compound  space group  functional  result
CaAu4Ga2Al  No. 166  r2SCAN  plasma frequency 5.96 eV; rms Fermi velocity 9.43 ×10⁵ m/s; resistivity times mean free path 13.9 ×10⁻¹⁶ Ω m²; lowest plasma frequency 3.24 eV; highest plasma frequency 6.93 eV; resistivity times mean free path along best axis 10.6 ×10⁻¹⁶ Ω m²
Pd2Cu5Al  No. 55  r2SCAN  interband ε2 (0.5 eV) 99; interband ε2 (0.75 eV) 86; interband ε2 (1 eV) 56; interband ε2 (1.25 eV) 27; interband ε2 (1.5 eV) 17; interband ε2 (2 eV) 12
La3Au2In9  No. 71  r2SCAN  theoretical band gap with spin-orbit coupling 0.00 eV
NiPt  Cm  r2SCAN  electrons per atom (filled shells, Ni 3d) 8.7; band centre from the Fermi level (filled shells, Ni 3d) -2.22 eV; electrons per atom (filled shells, Pt 5d) 9.0; band centre from the Fermi level (filled shells, Pt 5d) -3.67 eV
Zr3NiSi2  No. 62  r2SCAN  mean interband ε2 from 800 to 2500 nm 36
Ta6MoCr  No. 139  r2SCAN  magnetisation 0.10 T; spin polarisation at Fermi level -26 %
Al4C2SeS  No. 82  r2SCAN  mean Bader basin volume (Al) 5.2 Å³; mean Bader basin volume (C) 23.7 Å³; mean Bader basin volume (Se) 30.4 Å³; mean Bader basin volume (S) 27.9 Å³
Ra2CuV2F12  No. 1  r2SCAN+U  net magnetic moment 0.00 μB per atom